[MACE-MPA-0 (machine-learned potential)] orthorhombic Ti2AlO5 in Cmcm: formation energy = -3.12 eV per atom
[DFT (PBEsol)] triclinic CuMnO2 in P-1, +2% biaxial strain in the (001) plane, other dimensions held: magnetic moment = 0.00 μB per atom
[DFT (PBEsol)] PbBeZn2S4 in P3m1: formation energy = -0.67 eV per atom
[r2SCAN+D4] rhombohedral ordered HgS0.25Te0.75 in R3m (remark: doubtful: it includes the strain energy of another functional's geometry): formation energy = -0.16 eV per atom
[PET-OMAD-S (machine-learned potential)] monoclinic CdCl3 in C2: formation energy = -0.78 eV per atom
[DFT (PBEsol)] rhombohedral RbPbCl3 in R-3, +1.6% biaxial strain in the (11-20) plane: energy relative to the unstrained cell = 0.792 meV/atom, mean in-plane stress, positive in tension = 0.227 GPa
[r2SCAN+D3(BJ)] C4H6Cl10Ge4 in P-1, +1% uniaxial strain along [010], other dimensions held: energy relative to the unstrained cell = 0.052 meV/atom, uniaxial stress, positive in tension = 0.131 GPa
[HSE06+BSE] cubic SiN2 in Pa-3, +2.4% uniaxial strain along [001]: refractive index at 589 nm with excitons = 2.347
[r2SCAN meta-GGA] LaMn2SiN in Cmcm, +0.75% uniaxial strain along [100]: volume = 16.1 Å³ per atom
[MACE-MPA-0 (machine-learned potential)] cubic TiTaFeCo in F-43m: formation energy = -0.26 eV per atom
[SevenNet-l3i5 (machine-learned potential)] cubic YAg7O12 in Im-3: formation energy = -0.33 eV per atom
[BEEF-vdW] monoclinic K3Tl3H4F2 in C2, on the lattice of Cs3K3H4F2: electron effective mass = 0.67 electron masses
[MACE-MPA-0 (machine-learned potential)] cubic Sr2BiTaO6 in Fm-3m: volume = 16.0 Å³ per atom
[DFT-LDA] rhombohedral Zr2Co3Ni in R-3m, -0.75% biaxial strain in the (10-10) plane: density of states within about 0.2 eV of the Fermi level = 1.235 states/eV per atom
[SevenNet-0 (machine-learned potential)] hexagonal Hf2InO in P6_3/mmc (remark: doubtful: it relaxed to a cell whose proportions differ from the given one's by over 8%): lowest optical phonon at the zone centre (negative if imaginary) = 37.14 cm⁻¹
[AM05] hexagonal Mn4HgGaC2 in P-6m2, spins alternating (11-20) planes: density of states within about 0.4 eV of the Fermi level = 0.828 states/eV per atom, largest spin moment on one atom = 1.871 μB